Calculated properties

HSE gives Pb2Sn2Te2SSe in Cm an average electron effective mass of 0.15 mₑ.
WC gives ordered NaMgAs0.5Sb0.5 in P4mm an average electron effective mass of 0.14 mₑ.
r²SCAN gives ordered Cd0.25Hg0.25Zn0.5Se in P-42m an average electron effective mass of 0.08 mₑ.
r²SCAN predicts that Hf1 O8 Si1 Zr2 in P-42m has an average electron effective mass of 2.30 mₑ.
r²SCAN predicts that Ca2 S3 Sn1 in P-3m1 has an average electron effective mass of 0.36 mₑ.
GAM gives KAlS2 in P-4m2 an average electron effective mass of 0.34 mₑ.
r²SCAN predicts that BaSrI2Cl2 in R3m has an average electron effective mass of 0.81 mₑ.
LDA gives Cd5 O1 Te4 in I-4m2 an average electron effective mass of 0.04 mₑ.
LDA gives H1 Hf1 I1 O1 in R-3m an average electron effective mass of 0.76 mₑ.
r²SCAN+SOC gives potassium iododichloride in P6_3/mmc an average electron effective mass of 0.92 mₑ.
LAK gives I6 K1 Rb2 Y1 in R-3 (remark: doubtful) an average electron effective mass of 1.82 mₑ.
r²SCAN predicts that ordered Sc0.4Al0.6N in Imm2 (remark: doubtful) has an average electron effective mass of 0.84 mₑ.
LDA predicts that Ca2 F2 Se1 in I4/mmm has an average electron effective mass of 0.57 mₑ.
MS0 predicts that ordered Hg0.25Mg0.75Te0.25Se0.75 in R3m has an average electron effective mass of 0.17 mₑ.
LDA predicts that Ag3 Cs3 Sb2 in R-3m has an average electron effective mass of 0.34 mₑ.
MS-PBEl predicts that Rb2Cd2F4BrCl in I4mm has an average electron effective mass of 0.47 mₑ.
rev-vdW-DF2 gives Au1 Cu1 I4 Rb1 Tl1 in C2 an average electron effective mass of 1.42 mₑ.
r²SCAN+SOC predicts that Ba5N2S2 in C2/m has an average electron effective mass of 0.39 mₑ.
mBJ predicts that ordered Sr0.25Ca0.75S in Cmmm (remark: doubtful) has an average electron effective mass of 0.51 mₑ.
LDA predicts that C2 Si1 Zr1 in P6_3mc has an average electron effective mass of 0.47 mₑ.
SCAN+rVV10 gives CsCa4As3 in P4/mmm an average electron effective mass of 0.47 mₑ.
HSE06+D3(BJ) gives Ca1 O6 S2 in R3 an average electron effective mass of 0.93 mₑ.
BEEF-vdW gives SnSi5 in I-4m2 an average electron effective mass of 0.30 mₑ.
r²SCAN+D3(BJ)-ATM predicts that Mg1 O6 Si1 Y2 in I4/m has an average electron effective mass of 0.65 mₑ.
PBEsol+D3(BJ) predicts that Ag2 Cd1 S2 Se2 Si1 in Fmm2 has an average electron effective mass of 0.13 mₑ.
mTASK predicts that As2 B5 P2 Sb1 in Imm2 has an average electron effective mass of 0.28 mₑ.
r²SCAN+SOC predicts that La1 S2 Te2 Tl2 Y1 in P2/m has an average electron effective mass of 1.07 mₑ.
N12 gives Bi1 F6 Fr2 Rb1 in Fm-3m an average electron effective mass of 1.12 mₑ.
r²SCAN predicts that Al2 Se4 Sr1 in I422 has an average electron effective mass of 0.39 mₑ.
HLE17 predicts that Ga1 Hf2 Ni2 Sb1 in I-42d (remark: doubtful: the gap is so narrow that the bands may be inverted) has an average electron effective mass of 0.40 mₑ.
r²SCAN+D3(BJ) predicts that Cd1 Cs1 Na1 Se2 in I-4m2 has an average electron effective mass of 0.22 mₑ.
LDA predicts that Bi1 Na3 Se4 in I-42m has an average electron effective mass of 0.37 mₑ.